crystal & system & method & remark & result \\
\hline
loss of one H atom from adsorbed CH₃C(CH₂)CH₃ to the surface, forming CH₃C(CH₂)CH₂* and H*, on Si-terminated MoSi₂(112) in the tetragonal phase & - & optB88-vdW//rev-vdW-DF2 & the same calculation in rev-vdW-DF2 missed its lab check & activation barrier from the adsorbed reactant 0.70 eV; energy of the transition state relative to the gas-phase reactant -0.49 eV \\
splitting of surface-bound CH₂CCH into surface-bound CH₂CC and one hydrogen adatom on the (001) face of beta-Mo₂N terminated by molybdenum and nitrogen & - & optB88-vdW//rev-vdW-DF2 & the same calculation in rev-vdW-DF2 missed its lab check; the program warned about an electronic state & activation barrier from the adsorbed reactant 0.32 eV \\
CH₂C(O)CHCCHCH* → CH₂C(O)CHCCHC* + H* on Rh(111) & - & rev-vdW-DF2 & this method missed its lab check & activation barrier from the adsorbed reactant 0.53 eV \\
the reaction SiCl2N(CH3)2* → N(CH3)2* + SiCl2* on Si-terminated MnP-type RhSi(011) (axes b < a < c) & - & optB88-vdW//rev-vdW-DF2 & the same calculation in rev-vdW-DF2 missed its lab check & activation barrier from the adsorbed reactant 0.42 eV \\
reaction Ru(tmm)(CO)3* → Ru(CO)3* + tmm* on Ru(0001) precovered with 1.9 tmm per nm² & 1.59 nm² cell, tmm: trimethylenemethane & rev-vdW-DF2 & this method missed its lab check on clean surfaces' barriers; DFT didn't follow the whole path & activation barrier from the adsorbed reactant 1.18 eV; energy of the transition state relative to the gas-phase reactant -2.02 eV \\
the reaction CH2CHCHCH2O* → CH2CHCHCHO* + H* on Ir(211) & - & r2SCAN+rVV10//rev-vdW-DF2 & the same calculation in rev-vdW-DF2 missed its lab check & activation barrier from the adsorbed reactant 0.69 eV \\
SiF* → F* + Si* on Ni/Si-terminated NiSi(111) & - & rev-vdW-DF2 & this method missed its lab check; the surface itself rearranges; only an estimate, as no saddle converged & activation barrier from the adsorbed reactant 0.83 eV \\
CHNH* → CH* + NH* on Si-terminated CoSi₂(111) & - & rev-vdW-DF2 & this method missed its lab check & activation barrier from the adsorbed reactant 1.43 eV \\